| Compound | Symmetry | Theory | Volume [Å³/atom] |
|---|---|---|---|
| Cu3RhAl4 | Cmmm | BEEF-vdW | 13.5 |